Computed values

- orthorhombic Ga2GeO4 [Ama2]: HSE calculated least direct gap 4.73 eV, calculated band gap with spin-orbit coupling 4.65 eV
- monoclinic Ni2Te3V [P21/m]: r2SCAN+rVV10 mean Bader basin volume (Ni) 12.9 Å³, mean Bader basin volume (V) 10.8 Å³, mean Bader basin volume (Te) 31.7 Å³
- trigonal Pt2Se3Zn [P-3m1]: r²SCAN formation energy -0.45 eV/atom
- triclinic C2O6RhYb [P-1]: HSE calculated band gap 0.00 eV